Calculated properties

Crystal  Space group  Case  Functional  Remark  Result  experimental value
Ti3Ta2Rh4Cu  P4mm  -  MACE-MPA-0 (machine-learned potential)  -  formation energy -0.5 eV/atom  -
trigonal Rb5Ag3  No. 156  -  PBEsol  doubtful: it includes the strain energy of another functional's geometry  formation energy 0.2 eV/atom  -
monoclinic ordered Sc0.5In0.5N  No. 6  -  PBEsol  -  density 6.591 g/cm³; mean distance to the nearest neighbour 2.248 Å; lattice constant a 5.591 Å; lattice constant b 3.237 Å; lattice constant c 7.842 Å; β of the conventional cell 90.17 °  -
orthorhombic Fe3NiB2  No. 42  -  PBEsol  -  lattice constant a 4.164 Å; lattice constant b 7.036 Å; lattice constant c 7.094 Å; density 7.920 g/cm³; mean distance to the nearest neighbour 2.118 Å; shortest distance from B to its first shell of neighbours 2.082 Å  -
monoclinic Al2CuSn  No. 12  external pressure of 0.5 GPa  LDA  -  density of states within about 0.2 eV of the Fermi level 0.399 states/eV per atom; mean Fermi velocity 10.37 10⁵ m/s  -
rhombohedral YTaAg2Cu8  No. 160  -  PBE  -  density of states within about 0.4 eV of the Fermi level 0.451 states/eV per atom  -
tetragonal Pb3O4  No. 135  uniaxially strained by -1% along [100]  PBEsol  -  theoretical band gap 1.2 eV  unstrained Pb3O4 (red lead, P42/mbc): band gap = 2.14 eV
tetragonal NiPb3P4  No. 121  +2% equibiaxial strain in (100)  r2SCAN+rVV10  -  density of states within about 0.2 eV of the Fermi level 0.236 states/eV per atom; energy relative to the unstrained cell 4.302 meV/atom; mean in-plane stress, positive in tension 1.351 GPa  -